Q: What does DFT (PBEsol) give for IrPt<sub>2</sub>Ru<sub>3</sub>Sn<sub>3</sub>Ti<sub>3</sub> (No. 44) (+1.5% uniaxial strain along [100]) (remark: doubtful: the average over energy may be far from the value at the Fermi level itself, and can even change the other way)?
A: The density of states within about 0.4 eV of the Fermi level is 0.399 states/eV per atom.

Q: What does N12 give for Mo<sub>3</sub>Se<sub>2</sub>SnTe<sub>6</sub> (No. 156)?
A: The density of states within about 0.4 eV of the Fermi level is 0.275 states/eV per atom.

Task: estimate the DFT (PBEsol) result for cobalt nickel silicide (CoNiSi<sub>4</sub>) (No. 59) (-3% biaxial strain in the (100) plane).
Answer: density of states within about 0.4 eV of the Fermi level 0.195 states/eV per atom, energy relative to the unstrained cell 25.99 meV/atom and mean in-plane stress, positive in tension -11.87 GPa

Q: What does vdW-DF give for copper tin antimonide (CuSn<sub>2</sub>Sb<sub>3</sub>) (No. 8) (-0.5% biaxial strain in the (001) plane)?
A: The density of states within about 0.4 eV of the Fermi level is 0.221 states/eV per atom.

Task: estimate the DFT-LDA result for ordered FeSi<sub>0.25</sub>Ge<sub>0.75</sub> (No. 8) (no spin).
Answer: density of states within about 0.4 eV of the Fermi level 1.195 states/eV per atom

Task: estimate the MS2 result for GeSi<sub>8</sub>Sn<sub>3</sub> (No. 8) (-2.25% uniaxial strain along [001]).
Answer: density of states within about 0.4 eV of the Fermi level 0.077 states/eV per atom

Q: What does r2SCAN meta-GGA give for magnesium cadmium scandium nitride (MgCdScN) (No. 160)?
A: The density of states within about 0.4 eV of the Fermi level is 0.512 states/eV per atom and the energy relative to the P2/m order is -165.7 meV/atom.

Q: What does MS0 give for barium lutetium tungsten oxide (Ba<sub>2</sub>LuWO<sub>6</sub>) (No. 139)?
A: The density of states within about 0.4 eV of the Fermi level is 0.324 states/eV per atom.

Task: estimate the r2SCAN meta-GGA result for hafnium titanium tantalum silicide (Hf<sub>3</sub>TiTa<sub>4</sub>Si<sub>4</sub>) (No. 38) (-3% uniaxial strain along [010]).
Answer: density of states within about 0.4 eV of the Fermi level 0.448 states/eV per atom, energy relative to the unstrained cell 18.64 meV/atom and uniaxial stress, positive in tension -11.77 GPa

Q: What does SOGGA11 give for Hf2SiNi4Ge4 (Immm)?
A: The density of states within about 0.4 eV of the Fermi level is 0.457 states/eV per atom.

Q: What does HSE06+D3(BJ) give for hafnium niobium telluride (Hf<sub>2</sub>NbTe<sub>6</sub>) (No. 163)?
A: The density of states within about 0.4 eV of the Fermi level is 0.381 states/eV per atom.

Q: What does revTPSS give for C<sub>2</sub>GeNb (No. 156) (+1% biaxial strain in the (0001) plane)?
A: The density of states within about 0.4 eV of the Fermi level is 0.318 states/eV per atom.

Q: What does DFT (PBEsol) give for copper tin telluride (Cu<sub>2</sub>SnTe<sub>3</sub>) (No. 9) (-3% uniaxial strain along [001], other dimensions held)?
A: The density of states within about 0.4 eV of the Fermi level is 0.243 states/eV per atom, the energy relative to the unstrained cell is 7.198 meV/atom and the uniaxial stress, positive in tension is -2.704 GPa.

Task: estimate the DFT-LDA result for scandium cobalt tin germanide (Sc<sub>2</sub>Co<sub>4</sub>SnGe) (No. 129).
Answer: density of states within about 0.4 eV of the Fermi level 0.668 states/eV per atom, spin polarisation near the Fermi level 13.56 % and largest spin moment on one atom 0.613 μB

Q: What does vdW-DF3-opt2 give for AsN<sub>3</sub>Pt<sub>2</sub> (No. 4)?
A: The density of states within about 0.4 eV of the Fermi level is 0.081 states/eV per atom.

Task: estimate the DFT (PBEsol) result for Ag<sub>3</sub>SiTe<sub>4</sub> (No. 31).
Answer: density of states within about 0.4 eV of the Fermi level 0.488 states/eV per atom